Simulation summary

When Nb3Bi (space group Pm-3n) is calculated with r2SCAN, the density is 10.54 g/cm^3, the signed distance to the hull of all other phases (positive above) is -5 meV atom⁻¹, the cohesive energy per atom is 5.42 eV per atom and the electronic DOS g(E<sub>F</sub>) is 0.31 per eV per atom.

We ran r²SCAN+rVV10 on AgGa<sub>2</sub> (space group P4/mmm) and found that its density is 7.76 g/cm^3, its signed distance to the hull of all other phases (positive above) is 53 meV atom⁻¹, its cohesive energy per atom is 3.04 eV per atom and its electronic DOS g(E<sub>F</sub>) is 0.30 per eV per atom.

We ran revTPSS on Ca5Ni3 (space group I4/mcm) and found that its density is 3.23 g/cm^3 and its electronic DOS g(E<sub>F</sub>) is 0.64 per eV per atom.

When VP<sub>2</sub>O<sub>7</sub> (space group Fdd2) is calculated with r²SCAN+U, the density is 2.91 g/cm^3 and the signed distance to the hull of all other phases (positive above) is 28 meV atom⁻¹.

We ran r2SCAN on Ti<sub>3</sub>GaC (space group Pm-3m) and found that its density is 5.25 g/cm^3, its cohesive energy per atom is 5.61 eV per atom and its electronic DOS g(E<sub>F</sub>) is 0.56 per eV per atom.

When C3S8 (space group P-1) is calculated with r²SCAN+rVV10, the density is 2.17 g/cm^3, the signed distance to the hull of all other phases (positive above) is 226 meV atom⁻¹ and the cohesive energy per atom is 4.11 eV per atom.

When TbPt₂Be₂ (space group P4/nmm, No. 129) is calculated with r2SCAN, the density is 12.44 g/cm^3, the signed distance to the hull of all other phases (positive above) is -8 meV atom⁻¹ and the electronic DOS g(E<sub>F</sub>) is 0.38 per eV per atom.

When Hf<sub>8</sub>N<sub>7</sub> (space group Fm-3m) is calculated with r2SCAN, the density is 13.70 g/cm^3, the cohesive energy per atom is 7.40 eV per atom and the electronic DOS g(E<sub>F</sub>) is 0.382 per eV per atom.

When SrLaNiRuO<sub>6</sub> (space group Cm) is calculated with r2SCAN, the density is 6.64 g/cm^3, the signed distance to the hull of all other phases (positive above) is -23 meV atom⁻¹ and the cohesive energy per atom is 5.69 eV per atom.

When NaCl-type ScO is calculated with r2SCAN, the density is 4.61 g/cm^3, the signed distance to the hull of all other phases (positive above) is 98 meV atom⁻¹, the cohesive energy per atom is 6.55 eV per atom and the electronic DOS g(E<sub>F</sub>) is 0.45 per eV per atom.

We ran r2SCAN on Hf<sub>5</sub>N<sub>4</sub> (space group I4/m) (spin polarization neglected) and found that its density is 13.62 g/cm^3, its cohesive energy per atom is 7.37 eV per atom and its electronic DOS g(E<sub>F</sub>) is 0.432 per eV per atom.

Measurements on Pb3O4 (P42/mbc) find a density of 9.1 g/cm³ (minium, given as specific gravity) and a cohesive energy of 3.3927 eV per atom (tetragonal, 0 K). When Pb<sub>3</sub>O<sub>4</sub> (space group P4<sub>2</sub>/mbc) is calculated with r2SCAN, the density is 8.67 g/cm^3, the signed distance to the hull of all other phases (positive above) is -26 meV atom⁻¹ and the cohesive energy per atom is 4.00 eV per atom.

When Hf<sub>2</sub>Ru<sub>3</sub>Sb<sub>2</sub> (space group R3m) is calculated with r²SCAN+rVV10, the density is 11.96 g/cm^3, the signed distance to the hull of all other phases (positive above) is -55 meV atom⁻¹ and the cohesive energy per atom is 6.26 eV per atom.

When Cu<sub>2</sub>BeGeTe<sub>4</sub> (space group I-42m) is calculated with r²SCAN+rVV10, the density is 5.90 g/cm^3, the signed distance to the hull of all other phases (positive above) is 32 meV atom⁻¹ and the cohesive energy per atom is 3.45 eV per atom.

We ran r²SCAN+rVV10 on ErBiO3 (space group Ibca) and found that its density is 9.04 g/cm^3 and its signed distance to the hull of all other phases (positive above) is 73 meV atom⁻¹.

We ran PBEsol on Cu<sub>72</sub>AgSi<sub>23</sub> (space group P-6m2) and found that its density is 7.95 g/cm^3, its signed distance to the hull of all other phases (positive above) is 16 meV atom⁻¹ and its electronic DOS g(E<sub>F</sub>) is 0.28 per eV per atom.

We ran r2SCAN on LiMgPO<sub>4</sub> (space group Pnma) and found that its density is 3.02 g/cm^3, its signed distance to the hull of all other phases (positive above) is -20 meV atom⁻¹ and its cohesive energy per atom is 5.34 eV per atom.

When GaZr<sub>7</sub>Mo<sub>8</sub>O<sub>32</sub> (space group C2) is calculated with r²SCAN+U, the density is 6.53 g/cm^3 and the signed distance to the hull of all other phases (positive above) is 63 meV atom⁻¹.

When ZnP<sub>4</sub> (space group P4<sub>1</sub>2<sub>1</sub>2) is calculated with r²SCAN+rVV10, the density is 3.47 g/cm^3, the signed distance to the hull of all other phases (positive above) is 36 meV atom⁻¹ and the cohesive energy per atom is 3.32 eV per atom.

When Ti8O15 (space group P-1) is calculated with r²SCAN+U, the density is 4.23 g/cm^3 and the signed distance to the hull of all other phases (positive above) is 5 meV atom⁻¹.

When Co<sub>6</sub>GeB<sub>2</sub> (space group Immm) is calculated with r2SCAN, the density is 8.59 g/cm^3, the signed distance to the hull of all other phases (positive above) is 64 meV atom⁻¹, the cohesive energy per atom is 5.04 eV per atom and the electronic DOS g(E<sub>F</sub>) is 0.69 per eV per atom.

When Ba2SrTeO6 (space group R-3) is calculated with r2SCAN, the density is 6.12 g/cm^3, the signed distance to the hull of all other phases (positive above) is -45 meV atom⁻¹ and the cohesive energy per atom is 5.08 eV per atom.

We ran r²SCAN+rVV10 on Cu<sub>2</sub>ZnGeTe<sub>2</sub>S<sub>2</sub> (space group P1) (spin polarization neglected) and found that its density is 5.46 g/cm^3 and its cohesive energy per atom is 3.50 eV per atom.

We ran r2SCAN on Mn<sub>2</sub>CoSn (space group Imm2) and found that its density is 7.91 g/cm^3, its signed distance to the hull of all other phases (positive above) is 142 meV atom⁻¹, its cohesive energy per atom is 3.64 eV per atom and its electronic DOS g(E<sub>F</sub>) is 0.56 per eV per atom.